Computed values

According to HSE06, BaAl$_{4}$Sb$_{2}$O$_{12}$ (I4/m, tetragonal) has an average volume per atom of 11.2 Å^3/atom. At the r²SCAN, against HSE06's band edges level, substitutional Mn on the Ge site in Be$_{2}$SnGeAs$_{4}$ (I$\bar{4}$, tetragonal) shows an E$_{A}$ − E$_{V}$ of 0.30 eV and an ionization energy of the deepest defect level, measured from the nearer band edge of 0.48 eV.